Simulation summary

## delta-WN(11-20) slab, 8.6-Å-thick slab
GGA-PBE results
average nearest-neighbor distance ⟨dNN⟩: 2.140 angstrom
slab thickness between the outermost nuclei: 7.052 angstrom
min. internuclear distance: 2.099 angstrom

## wurtzite AlP(11-20) slab (space group P63mc), 9.7-Å-thick slab
GGA-PBEsol results
ionization potential: 5.8 eV

## MnAu2 (space group I4/mmm), Ga substituting for Au, 1 in 18
GGA-PBE results
electronic DOS in a window of about ±0.4 eV centered on the Fermi energy: 0.332 states/eV per atom
spin polarization near the Fermi level: -1.62 %
maximum spin magnetic moment on a single atom: 3.937 μB

## Ge2Si3 (space group C2/m), (001) surface, 10.7 Å film, hydrogen-capped
HSE06@PBE results
theoretical Eg: 1.9 eV

## Cd2SeTe (space group P3m1), (11-20) surface, 6.8 Å film
HSEsol results
electron affinity: 3.8 eV

## TaSiC2 (space group P3m1)
r2SCAN+D3(BJ)-ATM results
remark: doubtful
electronic DOS in a window of about ±0.4 eV centered on the Fermi energy: 0.165 states/eV per atom

## GaP, neutral Ga vacancy defect, Ga-rich limit, 32-atom supercell
MACE-MPA-0+D3(BJ) (machine-learned potential) results
E_f: 2.7 eV

## wurtzite CdS, neutral S vacancy defect, Cd-rich limit, 36-atom supercell
MACE-MPA-0 (machine-learned potential) results
E_f: 1.4 eV

## InAl2As2Sb (space group Imm2), Ga replacing Al (next to 4 As), 1 in every 10 substituted
mBJ results
theoretical maximum gap around the Fermi energy: 1.087 eV
theoretical ε(lowest unoccupied) − ε(highest occupied): 1.087 eV

## Nb4V2C3 (space group C2/m)
MACE-MPA-0 (machine-learned potential) results
mean atomic volume: 13 Å3/atom

## ScCu3In2O6 (space group C2/m), (010) surface, 9.8 Å film
GGA-PBEsol results
electron affinity: 3.8 eV

## BaCa3F4Cl4 (space group I4mm)
GGA-PBE results
electron effective mass: 0.69 m₀